Simulation summary

According to DFT-HSE06, selenium at the oxygen position (Se_{O}) in indium gallium zinc oxide (P2/m) (Ga and Zn ordered in rows, charge +1, spin 1/2, on the O site with 2 Ga and 2 Zn at a mean 2.03 Å, about Cs symmetry, nucleus: Se with 2 Ga at 2.33 Å and 2 Zn at 2.35 to 2.51 Å, part of the defect and with the most spin) (remark: this charge is never the stable one; the isotropic part lacks core polarization; in a test radical the isotropic part was over 25% off the all-electron value) has a ⁷⁷Se isotropic hyperfine constant a_iso of 79.5 MHz and a ⁷⁷Se dipolar hyperfine constant T (A∥ = A_iso + 2T) of 334 MHz.